Calculations on the gas-phase dissociative electron attachment e⁻ + Y(NMe2)3 → Y(NMe2)2 + NMe2⁻ with PBE0-D3(BJ)//ωB97X-D3(BJ) (remark: not checked against measurements) yield a thermochemical threshold at 0 K of 2.94 eV.
Calculations on the gas-phase dissociative electron attachment e⁻ + Y(NMe2)2(OH) → Y(NMe2)(OH)⁻ + NMe2 with ωB97M-V//ωB97X-D3(BJ) (remark: not checked against measurements) yield a thermochemical threshold at 0 K of 2.77 eV.
Calculations on the gas-phase dissociative electron attachment e⁻ + SiCl3(hfac) → SiCl2(hfac)⁻ + Cl (hfac: hexafluoroacetylacetonato) with B2GP-PLYP-D3(BJ)//ωB97X-D3(BJ) (remark: not checked against measurements) yield a thermochemical threshold at 0 K of 0.20 eV.
Calculations on the gas-phase dissociative electron attachment e⁻ + PdCl2(tmeda) → PdCl(tmeda) + Cl⁻ (tmeda: tetramethylethylenediamine) with ωB97M-V//ωB97X-D3(BJ) (remark: not checked against measurements) yield a thermochemical threshold at 0 K of -0.31 eV.